Calculated properties

substitutional rhodium on an tungsten site in a-W$_4$N, arithmetic mean over sites by DFT (r2SCAN) (remark: not checked against measurements; a learned potential made the glass; some hops differ from the host atom's; sites were chosen for an easy hop of the host's atom) => energy gained on bringing a W vacancy from far away to a neighbouring site 0.10 eV, difference in vacancy-mediated diffusion activation energy from W self-diffusion, taken as barrier difference less vacancy binding energy -0.22 eV
clean Pt(111), Cl atom (bonded to 3 Pt of the surface) of the adsorbed product of the step HfCl4 → HfCl3* + Cl*, θ = 0.94 nm⁻² by r²SCAN ΔSCF on r²SCAN+rVV10 geometries (remark: not checked against measurements; the program warned about the relaxation's electronic state; the product may have lower forms) => Cl 2p3/2 XPS chemical shift referenced to Cl bonded to Hf in the free HfCl$_4$ molecule after addition of the adsorbate-free surface's work function -1.89 eV, initial-state Cl 2p3/2 chemical shift referenced to Hf-bonded Cl in the free HfCl$_4$ molecule, after adding the surface's pre-adsorption work function 1.58 eV, final-state contribution to the Cl 2p3/2 core-level shift relative to Cl bonded to Hf in gas-phase HfCl$_4$, with the work function of the adsorbate-free surface added -3.47 eV
H-terminated Si(111) (one H per surface Si atom), band of the symmetric Hf-Cl stretch of Cl bonded to Hf (one mode per cell) at the reacting site after the step Si-H* + HfCl4 → Si-HfCl3* + HCl, in-plane cell area of 1.2 nm² by rev-vdW-DF2 (remark: the product may have lower forms) => mean length of the bonds involved in the stretch 2.307 Å
layer of adsorbed NH on the Si-terminated PtSi(011) slab (axes labelled so that b < a < c), in-plane cell area 1.58 nm² by rev-vdW-DF2 (remark: not checked against measurements; the surface itself rearranges; lies above a mixture of thinner and denser layers in rev-vdW-DF2; may be far too high, as forms that rebuild the surface were set aside) => E$_{form}$ per adsorbate (mean, 2.5 nm⁻², reference states NH$_3$(g), H$_2$(g)) 0.39 eV
interstitial C at the asymmetric 52.2° grain boundary (3 -4 0)/(2 -11 10) (Σ75) in CsCl-type RuAl, site ranked 2 of 125 from the most stable by a learned potential, 0.75 solute atoms per nm² by DFT (PBEsol) (remark: not checked against measurements) => segregation energy E$_{seg}$ referenced to the lowest-energy site in bulk RuAl (negative = favorable) -1.44 eV
N2H4 adsorbed on Ru(0001), with a full layer of H in fcc hollows, coverage 0.99 per nm², intact by RPBE => shortest bond from adsorbate N to surface Ru 2.57 Å
the gas-phase ligand exchange TaBr5 + Zn(C2H5)2 → Ta(C2H5)Br4 + Zn(C2H5)Br by r²SCAN-D4//ωB97X-D3(BJ) (remark: not checked against measurements) => H(products) − H(reactants) at 298 K -52.4 kJ mol⁻¹
amorphous multicomponent oxide with In, Ga and Zn cations in a mole ratio of 2:1:1, In atom (bonded to 6 O at 2.07 to 2.63 Å), quenched structure 5, no defects by LAK on r²SCAN geometries (remark: such values missed their lab check, which had only other elements; a learned potential made the glass) => nuclear quadrupole interaction constant C_Q(¹¹⁵In) -226 MHz